Simulation summary

- a-InGaZnO4 model prepared by cooling at 270 K/ps, O atom (bonded to 1 In, 2 Ga and 1 Zn; 2.90 Å from the defect) at an O vacancy (charge 0; the missing O was bonded to 2 In and 1 Ga; nearest metals Ga at 1.7 Å, In at 2.0 Å, In at 2.5 Å, Zn at 2.9 Å and In at 3.0 Å): LAK on r2SCAN geometries (remark: such values missed their lab check; a learned potential made the glass) nuclear quadrupole coupling constant C_Q of ¹⁷O 2.86 MHz